Simulation summary

* ZnCuPtBa in R3m: TM formation energy -0.35 eV per atom